{"compound": "Ruddlesden-Popper Ba2ZrO4", "space_group": "I4/mmm", "system": "+4.5% shear strain between [001] and [100]", "method": "PBEsol", "E_strain [meV/atom]": 4.709, "shear stress τ [GPa]": 2.009}
{"compound": "open-framework Si (Si24)", "system": "+1.12% shear strain between [010] and [100]", "method": "LAK", "E_strain [meV/atom]": 0.498, "shear stress τ [GPa]": 0.653}
{"compound": "KPrS2", "space_group": "R-3m", "system": "-0.8% biaxial strain in the (0001) plane", "method": "SevenNet-l3i5 (machine-learned potential)", "E_strain [meV/atom]": 0.992, "direction-averaged in-plane stress σ_ip (positive for tension) [GPa]": -0.697}
{"compound": "Ga6AlAs6Sb", "space_group": "R3m", "system": "+3% biaxial strain in the (11-20) plane", "method": "PET-OMat-S+D3(BJ) (machine-learned potential)", "E_strain [meV/atom]": 17.49, "direction-averaged in-plane stress σ_ip (positive for tension) [GPa]": 3.789}
{"compound": "α-SnO", "space_group": "P4/nmm", "system": "+1.2% uniaxial strain along [110]", "method": "r2SCAN+D3(BJ)", "E_strain [meV/atom]": 1.423, "longitudinal stress in uniaxial tension (+) or compression (−) [GPa]": 2.221}
{"compound": "TiNiAl6", "space_group": "C2", "system": "-2.4% uniaxial strain along [100]", "method": "MEAM (force field)", "E_strain [meV/atom]": 2.815, "longitudinal stress in uniaxial tension (+) or compression (−) [GPa]": -2.443}
{"compound": "wolframite-type GaTaO₄", "system": "+1% biaxial strain in the (001) plane", "method": "PBEsol", "E_strain [meV/atom]": 2.329, "direction-averaged in-plane stress σ_ip (positive for tension) [GPa]": 3.459}
{"compound": "body-centered cubic Nb", "system": "+5.4% shear strain between [110] and [001]", "method": "vdW-DF-C09", "remark": "doubtful: differences from other cells or methods may come from unequal k-meshes, smearings or other settings", "E_strain [meV/atom]": 2.518, "shear stress τ [GPa]": 1.083}